DFT results

DFT-r2SCAN gives AlCuV (space group Imma, orthorhombic) an elastic shear modulus of 102 GPa and a Young modulus of 252 GPa.